Simulation summary

[PdI(H₂O)₃]+ in aqueous media, singlet square-planar complex | B3LYP-D4/C-PCM with 12 explicit outer waters | mean length of the Pd–I bonds: 2.623 Å | mean Pd–O(water) bond distance: 2.069 Å | number of hydrogen bonds donated to outer-sphere water molecules: 6 | nHB accepted from outer-shell waters: 4